crystal  space group  system  method  bulk modulus K [GPa]
CoNi4Zn2Si8  C2/m  no spin  r2SCAN  163